DFT results

Compound  Symmetry  System  experiment  Method  Result
chalcopyrite cadmium silicon arsenide  -  -  density = 5.12 g/cm³ (chalcopyrite, X-ray density, X-ray diffraction), a = 5.884, c = 10.882 Å (chalcopyrite, 298 K)  r2SCAN  density 5.029 g/cm³; mean distance to the nearest neighbour 2.437 Å; lattice constant a 5.919 Å; lattice constant c 10.94 Å; mean distance from the Cd site to its 4 nearest neighbours 2.650 Å
Hg2C  #225  -  -  r2SCAN  density 12.70 g/cm³; mean distance to the nearest neighbour 2.599 Å; lattice constant a 6.002 Å; mean distance from the Hg site to its 4 nearest neighbours 2.599 Å
Pd2CuSn  #123  -  Pd2CuSn (cabriite, Pmmm): density = 11.1 g/cm³ (directly measured, natural mineral)  r2SCAN  density 10.64 g/cm³; mean distance to the nearest neighbour 2.717 Å; lattice constant a 3.971 Å; lattice constant c 7.816 Å; mean distance from the Cu site to its 12 nearest neighbours 2.755 Å
fcc Ar  Fm-3m  at 6 GPa  Ar (solid, Fm-3m) at ambient pressure: density = 1.67 g/cm³  r2SCAN+D3(BJ)  density 2.739 g/cm³